Simulation summary

Compound; Functional; Remark; log10 of the forward rate constant in s⁻¹ at 200 °C; log10 of the forward rate constant in s⁻¹ at 300 °C; log10 of the forward rate constant in s⁻¹ at 400 °C; log10 of the reverse rate constant in s⁻¹ at 300 °C, per site at unit coverages
the reaction SiHCl* → SiH* + Cl* on Ru/Si-terminated CsCl-type RuSi(110); harmonic transition-state theory on r2SCAN+rVV10//rev-vdW-DF2; "the same calculation in rev-vdW-DF2 missed its lab check on barriers; the saddle has no imaginary mode on a rigid slab"; 6.5; 7.6; 8.3; 11.9
dissociation of adsorbed CuH into adsorbed Cu and H on Cu(111); harmonic transition-state theory on optB88-vdW//rev-vdW-DF2; the same calculation in rev-vdW-DF2 missed its lab check on barriers; 12.1; 12.1; 12.1; 10.3